| Formula | Theory | Remark | Result |
|---|---|---|---|
| P-62m SrP(10-10) on Pm-3m BaSnO3(110) | r2SCAN+rVV10 with HSE06 band edges | - | VBM of SrP relative to BaSnO3 2.49 eV; CBM of SrP relative to BaSnO3 1.04 eV |
| Ba2SnO4(001)/SiC(100) (F-43m), fit 2 | r2SCAN+rVV10 with HSE06 band edges | - | VBM of Ba2SnO4 relative to SiC -2.91 eV; CBM of Ba2SnO4 relative to SiC -0.715 eV |
| Ga2AsP(112) [zincblende (110)]/CuGaSe2(110), fit 2 | r2SCAN+rVV10 with HSE06 band edges | - | VBM of Ga2AsP relative to CuGaSe2 0.145 eV; CBM of Ga2AsP relative to CuGaSe2 0.541 eV |
| Si(110)/SrIn2O4(001), fit 3 | r2SCAN+rVV10 with HSE06 band edges | - | VBM of Si relative to SrIn2O4 3.04 eV; CBM of Si relative to SrIn2O4 0.669 eV |
| P-3m1 MgBr2(0001) on Fm-3m CaO(100) | r2SCAN+rVV10 with HSE06 band edges | - | VBM of MgBr2 relative to CaO -2.97 eV; CBM of MgBr2 relative to CaO -2.82 eV |
| KCl(100)/hexagonal CdSe(10-10) | r2SCAN+rVV10 with HSE06 band edges | - | VBM of KCl relative to CdSe -2.07 eV; CBM of KCl relative to CdSe 3.07 eV |
| R-3m RbPrSe2(10-14) on F-43m ZnTe(110) | r2SCAN+rVV10 with HSE06 band edges | 4f levels left out | VBM of RbPrSe2 relative to ZnTe -0.650 eV; CBM of RbPrSe2 relative to ZnTe -0.169 eV |
| AgGaTe2(110)/BaSnF6(01-12) | r2SCAN+rVV10 with HSE06 band edges | - | VBM of AgGaTe2 relative to BaSnF6 5.61 eV; CBM of AgGaTe2 relative to BaSnF6 -1.08 eV |
| KTbS2(10-14)/SiGe(110) | r2SCAN+rVV10 with HSE06 band edges | 4f levels left out | VBM of KTbS2 relative to SiGe -1.83 eV; CBM of KTbS2 relative to SiGe 0.303 eV |
| P63/mmc AgAlO2(10-10) on P42/mnm TiO2(100) | r2SCAN+rVV10 with HSE06 band edges | - | VBM of AgAlO2 relative to TiO2 1.68 eV; CBM of AgAlO2 relative to TiO2 1.18 eV |
| MnTiO3(0001)/Sb2Te3(0001) | r2SCAN+rVV10 with HSE06 band edges | - | VBM of MnTiO3 relative to Sb2Te3 -0.607 eV; CBM of MnTiO3 relative to Sb2Te3 2.54 eV |
| Te3SeO8(001)/Y2SiO5(20-1) | r2SCAN+rVV10 with HSE06 band edges | - | VBM of Te3SeO8 relative to Y2SiO5 0.440 eV; CBM of Te3SeO8 relative to Y2SiO5 -2.20 eV |